Calculated properties

## NaTbS2 (R-3m), at 300 K
r²SCAN results
cubic force at classical thermal amplitudes (% of harmonic): 20
Γ$_{4ph}$ as a percentage of Γ$_{total}$ for heat-carrying phonons: 10
tunnelling contribution as a percentage of thermal conductivity: 2

## MgGaAlO$_{4}$ (P4$_{1}$22), calculated at 600 K
r²SCAN results
cubic force at classical thermal amplitudes (% of harmonic): 19
Γ$_{4ph}$ as a percentage of Γ$_{total}$ for heat-carrying phonons: 4
tunnelling contribution as a percentage of thermal conductivity: 8

## Mg$_{2}$Ga$_{2}$Te$_{5}$ (P$\bar{3}$m1), calculated at 300 K
r2SCAN+rVV10 results
cubic force at classical thermal amplitudes (% of harmonic): 22
Γ$_{4ph}$ as a percentage of Γ$_{total}$ for heat-carrying phonons: 14
tunnelling contribution as a percentage of thermal conductivity: 3

## TiRu$_{7}$O$_{16}$ (Immm), calculated at 600 K
r²SCAN results
cubic force at classical thermal amplitudes (% of harmonic): 21
Γ$_{4ph}$ as a percentage of Γ$_{total}$ for heat-carrying phonons: 13